Computed values

When Hf2 Rh1 Zn1(110) surface in P4/mmm, No. 123 (7.0 Å film) is calculated with DFT-PBEsol, the density of states within about 0.2 eV of the Fermi energy is 0.861 states/eV per atom.
When Al5 Co4 Si1(010) surface in C2/m, No. 12 (5.9 Å film) is calculated with DFT-PBEsol, the density of states within about 0.2 eV of the Fermi energy is 0.711 states/eV per atom.
We ran DFT-PBEsol on a (0001) film of Co1 Ni2 (about 12 Å thick ({111} on the underlying cubic axes), with Pt for the outermost Ni) and found that its density of states within about 0.2 eV of the Fermi energy is 1.146 states/eV per atom, its near-EF spin polarization is -70.10 % and its maximum local spin moment is 1.769 μB.
We ran DFT-r2SCAN on the (010) surface of Ti3ZnAl in Cmcm (10.3 Å film) and found that its density of states within about 0.2 eV of the Fermi energy is 1.516 states/eV per atom.
We ran DFT-PBEsol on the (001) surface of Rh5NiIn6 in P2/m (20.5 Å film) and found that its density of states within about 0.2 eV of the Fermi energy is 0.444 states/eV per atom.
We ran DFT-PBEsol on Al4 Pu1 in Imma, No. 74 (remark: not the ground state) and found that its density of states within about 0.2 eV of the Fermi energy is 1.466 states/eV per atom, its near-EF spin polarization is 72.59 % and its maximum local spin moment is 4.819 μB.
We ran GAM on Hf5Ru4Ni in P4/mmm and found that its density of states within about 0.2 eV of the Fermi energy is 0.594 states/eV per atom.
We ran DFT-r2SCAN on Al2 Ca1 Rh2 in P4/nmm, No. 129 and found that its density of states within about 0.2 eV of the Fermi energy is 0.346 states/eV per atom.
When Bi1 Ga3(10-10) surface in P63/mmc, No. 194 (5.7 Å film) is calculated with PBEsol+D3(BJ) (remark: doubtful), the density of states within about 0.2 eV of the Fermi energy is 0.425 states/eV per atom.
When Bi1 In1 Mg2(100) surface in Pmmn, No. 59 (10.6 Å film) is calculated with DFT (LDA) (remark: doubtful: the cells may differ in a second way, such as a distortion that only some of them made, so their differences needn't come from the stated change), the density of states within about 0.2 eV of the Fermi energy is 0.412 states/eV per atom.
We ran DFT-r2SCAN on Hf8 Sn1(101) surface in I4/mmm, No. 139 (7.8 Å film) and found that its density of states within about 0.2 eV of the Fermi energy is 1.235 states/eV per atom.
We ran r2SCAN+D3(BJ) on a sheet of Mn1 Ru1 Se2 in P-4m2, No. 115 (3 layers) (remark: doubtful) and found that its density of states within about 0.2 eV of the Fermi energy is 0.445 states/eV per atom, its near-EF spin polarization is 18.68 % and its maximum local spin moment is 3.399 μB.
We ran DFT-HSE06 on Co2 La1 Zn5(010) surface in Immm, No. 71 (7.2 Å film) (remark: doubtful) and found that its density of states within about 0.2 eV of the Fermi energy is 0.369 states/eV per atom.
We ran DFT-PBEsol on a (001) film of Ge2 La3 Ni3 (about 8 Å thick (on the ordered crystal's own axes), with Y for the outermost La) and found that its density of states within about 0.2 eV of the Fermi energy is 1.181 states/eV per atom.
When Be2 Hf1(11-20) surface in P6/mmm, No. 191 (11.3 Å film) is calculated with DFT-r2SCAN, the density of states within about 0.2 eV of the Fermi energy is 0.817 states/eV per atom.
When Ag5 Ti2(110) surface in I4/mmm, No. 139 (4.1 Å film) is calculated with DFT-r2SCAN, the density of states within about 0.2 eV of the Fermi energy is 0.815 states/eV per atom.
We ran DFT-PBEsol on La3Al2Sn2 in Immm and found that its density of states within about 0.2 eV of the Fermi energy is 0.952 states/eV per atom.
We ran BLYP on a (10-10) film of Mn1 Ni5 (about 7 Å thick ({11-20} on the underlying hexagonal axes), with Pt for the outermost Ni) and found that its density of states within about 0.2 eV of the Fermi energy is 1.555 states/eV per atom, its near-EF spin polarization is -15.78 % and its maximum local spin moment is 3.100 μB.
When Nb1 Ni1 Si2 in P4/nmm, No. 129 is calculated with DFT-HSE06, the density of states within about 0.2 eV of the Fermi energy is 0.259 states/eV per atom, the near-EF spin polarization is -15.44 % and the maximum local spin moment is 0.548 μB.
When Ca1 Mg2 Zn9(100) surface in C2/m, No. 12 (12.7 Å film) is calculated with DFT-PBEsol, the density of states within about 0.2 eV of the Fermi energy is 0.322 states/eV per atom.
When Ba2 Bi3 O2 Sr4(100) surface in I4/mmm, No. 139 (7.6 Å film) is calculated with TM, the density of states within about 0.2 eV of the Fermi energy is 0.636 states/eV per atom.
When Al2 Pt5 Y1(100) surface in I4/mmm, No. 139 (8.1 Å film) is calculated with r2SCAN+SOC, the density of states within about 0.2 eV of the Fermi energy is 0.416 states/eV per atom.
When Ag4 Cu3(110) surface in C2/m, No. 12 (10.9 Å film) is calculated with HSEsol, the density of states within about 0.2 eV of the Fermi energy is 0.231 states/eV per atom.
We ran DFT-HSE06 on Fe2 Ti1 Zr1(110) surface in P4/mmm, No. 123 (8.5 Å film) and found that its density of states within about 0.2 eV of the Fermi energy is 0.636 states/eV per atom.